{"formula": "VTaO5", "sg": "Pnma", "xc": "a symmetry test for polarity (on r²SCAN's structure)", "ideal polarisation reversal field [MV/cm]": 0.0}
{"formula": "HgRb6Se4", "sg": "P6_3mc", "xc": "a switching path (energies and Berry phases in r²SCAN+rVV10)", "ideal polarisation reversal field [MV/cm]": 162.6}
{"formula": "δ-AlO2H", "sg": "Pmn2_1", "xc": "a switching path (energies and Berry phases in r²SCAN+D4)", "ideal polarisation reversal field [MV/cm]": 21.4}
{"formula": "K2TiO2F2", "sg": "Fmm2", "xc": "a switching path (energies and Berry phases in r²SCAN+rVV10)", "ideal polarisation reversal field [MV/cm]": 3.4}
{"formula": "BaSnF4", "sg": "P4/nmm", "xc": "a switching path", "ideal polarisation reversal field [MV/cm]": 0.0}
{"formula": "Mg3TeO6", "sg": "R3", "xc": "a switching path (energies and Berry phases in r²SCAN)", "ideal polarisation reversal field [MV/cm]": 72.5}
{"formula": "Be3Rb4P3Br", "sg": "P-6m2", "xc": "a symmetry test for polarity (on r²SCAN+rVV10's structure)", "ideal polarisation reversal field [MV/cm]": 0.0}
{"formula": "Rb3Ta3V2O14", "sg": "P31m", "xc": "a switching path (energies and Berry phases in r²SCAN)", "ideal polarisation reversal field [MV/cm]": 15.9}